First-principles data

At the DFT-PBEsol level, a neutral boron-site vacancy in wurtzite boron phosphide (36-atom cell, B-rich) (remark: doubtful) shows a formation energy of 3.67 eV. According to hybrid DFT (HSE06), a neutral zinc-site vacancy (site 2 of 3) in orthorhombic Sr₂Zn₄Ga₃Ge (No. 21) (30-atom cell, from the pure elements) (remark: doubtful: it includes the strain energy of another functional's geometry) has a formation energy of 1.35 eV.